[PBEsol ΔSCF on r2SCAN+rVV10 geometries] hydroxyl-covered monoclinic HfO2(-111) with OH densities of 2.3 nm⁻² (terminal) and 2.3 nm⁻² (bridging), O atom (bonded to C, and to Hf of the surface) of intact adsorbed acetic acid, at a coverage of 0.76/nm² (remark: its lab check passed, but had no case like this; at best metastable, as a reacted form is lower): core-level O 1s binding energy (from the vacuum level of the adsorbate-free surface, calibrated to one measured line) = 537.46 eV, core-level O 1s binding-energy shift (relative to the substrate's own line) = 2.11 eV
[PBEsol ΔSCF on r2SCAN+rVV10 geometries] O/TiN(111) (1 ML in bulk-continuation N sites, 1/3 of the O present as OH), surface O atom (bonded to 3 Ti; 0.1 Å below the adsorbate-free surface's top heavy atom; one of 3 alike) beside reacted Sn(NMe2)4 (split into C6H20N3Sn (with H2 from the slab, with no bond to the surface) and C2H7N (with H from the slab, with no bond to the surface)), at a coverage of 1.08/nm² (remark: its lab check passed, but had no case like this; an idealized termination; other products may be lower): core-level O 1s binding energy (from the Fermi level, calibrated to one measured line) = 530.15 eV